Formula	Symmetry	Functional	mh* (harmonic average over directions) [m_e]
VSe2N3Cl2	No. 2	r²SCAN+D3(BJ)	3.484
K2HfH6	P-62m	TASK	2.515